With r2SCAN+rVV10, we obtain for a substrate-free Hf₀.₅Zr₀.₅O₂ film 4 cation layers thick, cut parallel to the (001) plane of the monoclinic P21/c crystal (Hf and Zr on alternating planes, each surface covered with 2 H₂O per 27 Å² cell) (remark: not checked against measurements; sensitive to the arrangement of H) a mean bond length of OH with 2 nearest-neighbour cations at the face of lower vacuum energy of 2.19 Å, an average partial charge (Bader) on OH attached to 2 cations on the face where the vacuum level is lower of -0.70 e, an average cation–H₂O bond length for H₂O coordinated to 1 cation on the lower-vacuum-level face of 2.34 Å and an avg. Bader charge of 1-fold cation-coordinated H₂O on the slab face with lower E_vac of 0.02 e.